Simulation summary

| Compound | Space group | Theory | Result |
|---|---|---|---|
| Ti3Ta2Al3 | Immm | DFT-r2SCAN | NN Ti–Ti separation 2.80 Å; first-neighbor distance r(Ti–Al) 2.82 Å; NN Ta–Ta separation 2.83 Å |
| monoclinic vanadium(III) fluoride | P2_1/c | r²SCAN+U | magnetization 0.45 T |
| tetragonal Rb4SiS4 | P4_2/nmc | r²SCAN+rVV10 | Rb-site Vzz 3.57 ×10²¹ V/m²; EFG asymmetry parameter η at the Rb site 0.75; absolute value of the nuclear quadrupole coupling constant of rubidium 11.5 MHz; max. NQR freq. (Rb) 6.27 MHz; Si-site Vzz 0.41 ×10²¹ V/m²; EFG asymmetry parameter η at the Si site 0.00 |
| tetragonal Ni9LaGe2 | I4_1/amd | DFT-r2SCAN | average Bader volume of La 19.2 Å³; average Bader volume of Ni 12.0 Å³; average Bader volume of Ge 13.0 Å³ |
| rhombohedral HgK2Rb2As2 | R-3m | r²SCAN+rVV10 | Rb-site Vzz 1.03 ×10²¹ V/m²; EFG asymmetry parameter η at the Rb site 0.00; absolute value of the nuclear quadrupole coupling constant of rubidium 3.31 MHz; max. NQR freq. (Rb) 1.66 MHz; K-site Vzz 2.92 ×10²¹ V/m²; EFG asymmetry parameter η at the K site 0.00 |
| orthorhombic HgRbTe | Imm2 | r²SCAN+rVV10 | DOS at the Fermi level 0.021 per eV per atom |
| HfBe | Cmcm | DFT-r2SCAN | calculated bandgap 0.0 eV |
| tetragonal AuPdV | I4mm | DFT-r2SCAN | stiffness coefficient c11 231 GPa; stiffness coefficient c12 87.7 GPa; stiffness coefficient c13 133 GPa; stiffness coefficient c33 235 GPa; stiffness coefficient c44 77.8 GPa; stiffness coefficient c66 36.2 GPa |
| Zr6MoTe2 | P-62m | DFT-r2SCAN | ρλ along the worst axis 38.2 ×10⁻¹⁶ Ω m²; degree of transport spin polarisation 22 % |
| monoclinic ZrAuRbS3 | P2_1/m | r²SCAN+rVV10 shifted to the HSE06 gap | static refractive index n(0) 3.52; clamped-ion dielectric permittivity ε(∞) 12.4; index of refraction at 589 nm 2.76; static electronic birefringence 2.076; refractive-index anisotropy at 589 nm 0.257; direct absorption onset at α = 1 μm⁻¹ 0.58 eV |
| triclinic PbCa2Si3O9 | P-1 | DFT-r2SCAN | average Bader volume of Ca 11.9 Å³; average Bader volume of Pb 22.8 Å³; average Bader volume of Si 2.8 Å³; average Bader volume of O 15.8 Å³ |
| tetragonal BiLaLiH | P4/nmm | DFT-r2SCAN | H-site Vzz -0.15 ×10²¹ V/m²; EFG asymmetry parameter η at the H site 0.00; absolute value of the nuclear quadrupole coupling constant of hydrogen 0.010 MHz; max. NQR freq. (H) 0.008 MHz |